1. BaYHO2 [P3221]: r²SCAN bulk modulus B0 88 GPa
2. rhombohedral Mg7Zn8OsC16O48 [No. 148]: r²SCAN bulk modulus B0 130 GPa
3. triclinic Hf15BaO31 [No. 1]: r²SCAN bulk modulus B0 184 GPa
4. TlZr2S4 [P21/m]: r²SCAN bulk modulus B0 40 GPa
5. triclinic CsGa4O4H3F8 [No. 1]: r²SCAN bulk modulus B0 90 GPa
6. orthorhombic Cr8Al7TlSb8O48 [No. 35]: r²SCAN+U bulk modulus B0 228 GPa
7. orthorhombic CuRbO2 [No. 63]: r²SCAN bulk modulus B0 38 GPa
8. monoclinic Ga3AsSe3 [No. 8]: r²SCAN+rVV10 bulk modulus B0 47 GPa
9. Ni2PdTe2 [P21/m]: r²SCAN bulk modulus B0 67 GPa
10. rhombohedral TbSiSe3 [No. 148]: r²SCAN bulk modulus B0 20 GPa
11. monoclinic Ni2Zr3Sc3 [No. 8]: r²SCAN bulk modulus B0 80 GPa
12. ilmenite SnMgO3: r²SCAN bulk modulus B0 160 GPa
13. cubic WScBaKO6 [No. 216]: r²SCAN bulk modulus B0 160 GPa
14. Mg3Sc5N7 [R3m]: r²SCAN bulk modulus B0 157 GPa
15. rhombohedral Al7Ga6MoSb6As7Cl [No. 146]: r²SCAN+rVV10 bulk modulus B0 53 GPa
16. orthorhombic Ba2SiO4 [Pnma]: r²SCAN bulk modulus B0 80 GPa
17. orthorhombic NiMg3O4 [No. 65]: r²SCAN+U bulk modulus B0 178 GPa
18. orthorhombic NiYbGe [No. 62]: r²SCAN bulk modulus B0 100 GPa
19. triclinic RhCu8La7O16 [No. 2]: r²SCAN bulk modulus B0 84 GPa
20. Ag8Hg3RhSn4Te8Se8 [C2]: r²SCAN+rVV10 bulk modulus B0 46 GPa
21. rhombohedral Rb2HI [No. 166]: r²SCAN+rVV10 bulk modulus B0 11 GPa
22. monoclinic In4SbAsP2 [No. 7]: r²SCAN+rVV10 bulk modulus B0 61 GPa
23. monoclinic TiZr2Hf2C3N2 [No. 12]: r²SCAN bulk modulus B0 252 GPa
24. tetragonal Ta2CsO5F [No. 92]: r²SCAN bulk modulus B0 86 GPa
25. orthorhombic CrGaMgO4 [No. 74]: r²SCAN bulk modulus B0 187 GPa
26. tetragonal Rh8KSb5 [No. 123]: r²SCAN bulk modulus B0 67 GPa
27. orthorhombic Fe16ZrHf3Sc4 [No. 35]: r²SCAN bulk modulus B0 138 GPa
28. trigonal TiZr2Hf2RbN6 [No. 164]: r²SCAN bulk modulus B0 184 GPa
29. tetragonal Os2CaGe2 [No. 139]: r²SCAN bulk modulus B0 131 GPa
30. monoclinic InPd24Cu7S14 [No. 8]: r²SCAN bulk modulus B0 133 GPa
31. tetragonal InCa3Te4 [No. 129]: r²SCAN bulk modulus B0 40 GPa
32. hexagonal WErHoB6 [No. 183]: r²SCAN+rVV10 bulk modulus B0 226 GPa